First-principles data

Q: What does r2SCAN give for Fe3Ni3Sb2As (P-6) (remark: not the ground state)?
A: The minimum optical phonon frequency ω_min at the Γ point (imaginary modes negative) is 69.05 cm-1.

Task: estimate the PBEsol+SOC result for Sr2MnPbTe4 (P2/m, No. 10).
Answer: calculated band gap 0.87 eV

Q: What does r2SCAN give for Sc2In3GaN6 (C2/m) (remark: without LO-TO splitting)?
A: The maximum zone-center phonon frequency (no LO-TO splitting) is 624 cm-1.

Task: estimate the rVV10 result for Y2GeBr2 (R-3m, No. 166).
Answer: minimum optical phonon frequency ω_min at the Γ point (imaginary modes negative) 74.27 cm-1

Task: estimate the PBEsol result for RuGe2 (C2/m, No. 12) (P = 15 GPa).
Answer: N(E) within ~0.2 eV of E_F 0.196 states/eV per atom

Task: estimate the r2SCANh result for c-TiS2.
Answer: calculated band gap 0.28 eV
In experiments on TiS2 (1T, P-3m1), the band gap is 0.17 eV.

Task: estimate the r2SCAN+D3(BJ) result for ordered Si0.25Ge0.75S2 (I-42m, No. 121).
Answer: formation energy -0.53 eV atom⁻¹

Q: What does MACE-MPA-0 (machine-learned potential) give for Au2Cu3 (R-3m, No. 166)?
A: The minimum optical phonon frequency ω_min at the Γ point (imaginary modes negative) is 66.33 cm-1.

Task: estimate the PET-MAD-S 1.6 (machine-learned potential) result for wurtzite Si0.5Ge0.5 (P63mc, No. 186).
Answer: largest normal-mode wavenumber at the simulation cell's Brillouin-zone center 412.5 cm-1 and ΔH_mix from the P63/mmc end members Si and Ge 9.037 meV/atom

Q: What does r2SCAN give for Ru2Al3 (I4/mmm, No. 139)?
A: The a-axis lattice constant is 3.077 Å, the lattice parameter c is 14.28 Å, the density is 6.954 g cm⁻³ and the average nearest-neighbor distance is 2.540 Å.

Q: What does PBEsol give for Zn2Hg2Se2STe (Pm, No. 6)?
A: The bulk modulus B is 55 GPa.

Task: estimate the r2SCAN+D3(BJ) result for LiTeF6 (Fm-3m).
Answer: N(E) within ~0.2 eV of E_F 0.430 states/eV per atom